Simulation summary

DFT-r2SCAN run on Au2Ho7Te2 (C2/m) finished: elastic constant (C46) = 3.3 GPa
r2SCAN+rVV10 run on CuC4N10H10Br2 (P-1) finished: elastic constant (C45) = 1.5 GPa, elastic constant (C46) = 3.4 GPa, elastic constant (C56) = -3.0 GPa